According to scalar-relativistic r2SCAN, a free pair of neutral germanium and xenon atoms (μ < 0 if Xe is δ−, lowest-energy electronic solution found) has a dipole moment (0.3 Å apart) of -0.06 D, a dipole moment (0.35 Å apart) of 0.11 D, a dipole moment (0.4 Å apart) of 0.27 D, a dipole moment (0.45 Å apart) of -0.52 D, a dipole moment (0.5 Å apart) of -2.61 D and a dipole moment (0.6 Å apart) of 0.91 D. At the r²SCAN level, an O atom (bonded to 1 Ga and 2 Zn; 3.33 Å from the defect) at an O vacancy (charge 0; the missing O was bonded to 3 Ga; nearest metals Ga at 1.4 Å, Ga at 1.6 Å, Ga at 3.3 Å, Zn at 3.3 Å and Zn at 3.3 Å) in amorphous In-Ga-Zn-O (In:Ga:Zn = 1:3:2) (remark: such values missed their lab check; a learned potential made the glass) shows a quadrupole coupling C_Q of ¹⁷O of 4.47 MHz and a field-gradient asymmetry η of 0.75. At the transition-state theory on r2SCAN+rVV10 level, bis(tert-butylimido)bis(dimethylamido)molybdenum adsorbed on a full inhibitor layer of acetylacetone (enol) (bound by Hacac → C5H7O2* + ½ H2; 2.7 per nm²), less one molecule per cell, on clean W(110) (1.48 nm² supercell) (remark: not checked against measurements; the inhibitors move aside, over an unknown barrier; with estimated vibrations) shows a log10 of the rate constant of molecular desorption in s⁻¹ (150 °C) of 12.1. According to PBEsol on rescaled r2SCAN geometries, the substitutional Al-S pair (both on Cu sites) in cubic Cu [Fm-3m] (supercell with 108 lattice sites) (remark: the same calculation in r2SCAN missed its lab check on indium's pairs in Cu and Ag) has a binding energy (of the most stable configuration found, positive if they attract) of 0.015 eV. According to rev-vdW-DF2//r2SCAN+rVV10, the reaction O-H* + Hf(MeCp)2Me(OMe) → O-Hf(MeCp)2Me* + MeOH (Hf(MeCp)2Me(OMe) = methoxo(methyl)bis(methylcyclopentadienyl)hafnium) at a full inhibitor layer of (dimethylamino)trimethylsilane (bound by SiMe3(NMe2) + H* → SiC3H9* + C2H7N; 2.8 per nm²) on amorphous SiO2 with 4.1 OH per nm² (1.45 nm² cell) (remark: not checked against measurements; one patch of a glass that a learned potential made; the slab has a lower form) has a reaction energy (from the separated reactants to the separated products) of 1.91 eV. According to r²SCAN, AlN [P63mc] (wurtzite structure, in tension along [10-11], other stresses relaxed) has a distance between the Al-N neighbours that the load stretches most (at 21.9% tensile strain) of 2.354 Å. At the r2SCAN+rVV10 level, a single Mo adatom on β-Si3N4(10-10) with 4.5 NH2 and 4.5 NH per nm² (not reacted with the substrate) (remark: this method missed its lab check; may include a change of the surface itself; rests on an intact structure that is metastable against reacting with the surface) shows a binding energy against the free atom (positive if bound) of 0.73 eV. At the HSE06 on r2SCAN geometries level, a Zn atom (bonded to 4 O; 3.31 Å from the defect) at an O vacancy holding one H (charge +1; as H on metal; the missing O was bonded to 1 Ga and 2 Zn; nearest metals Ga at 1.9 Å, Zn at 2.1 Å, Zn at 2.2 Å, Zn at 3.0 Å and Ga at 3.0 Å) in InGaZnO4 in a low-density amorphous state at 5.24 g/cm³ (remark: such values missed their lab check; a learned potential made the glass; includes a lasting rearrangement of the glass) shows a quadrupole coupling C_Q of ⁶⁷Zn of 20.5 MHz. According to HSE06, a substitutional tellurium impurity at the sulfur site (TeS) in molybdenite (MoS2) [P63/mmc] (atoms exchanged with reservoirs of the pure elements) (remark: not checked against measurements) has a formation energy with Fermi level in mid gap of 1.14 eV, a most stable charge with Fermi level in mid gap of 0.00 e and a formation energy with Fermi level at valence band top (charge 0) of 1.14 eV. According to r2SCAN+rVV10 on rescaled PBEsol geometries, the densely packed steps that alternate between A and B on the (0001) facet of hexagonal Co [P63/mmc] (unreconstructed monolayer-high steps modeled by a (01-16) vicinal slab with 6.4 Å terraces, mean value for the two steps that alternate) (remark: such dipoles came out smaller than the few measured ones) has a step dipole moment per period (positive if it lowers the work function) of 0.196 D. According to ωB97M-V//ωB97X-D3(BJ), the gas-phase ligand-exchange reaction SiH3N(CH3)2 + SiH2Cl2 → SiH3Cl + SiH2ClN(CH3)2 (remark: not checked against measurements) has a reaction enthalpy at 298 K of -19.9 kJ/mol, a Gibbs energy of reaction at 100 °C and 1 bar of -15.8 kJ/mol, a Gibbs energy of reaction at 200 °C and 1 bar of -14.3 kJ/mol, a Gibbs energy of reaction at 300 °C and 1 bar of -12.8 kJ/mol and a Gibbs energy of reaction at 400 °C and 1 bar of -11.1 kJ/mol. At the ωB97M-V//r2SCAN+rVV10 level, the reaction Ru(cymene)(chd) → Ru(cymene)* + chd (Ru(cymene)(chd) = (1,3-cyclohexadiene)(p-cymene)ruthenium) on OH-terminated amorphous Al2O3 (7.2 OH nm⁻²) (1.11 nm² supercell) (remark: not checked against measurements; one patch of a glass that a learned potential made; other bonds change too; the adsorbed product is no minimum; the slab has a lower form) shows a desorption energy of the gaseous product of 1.01 eV.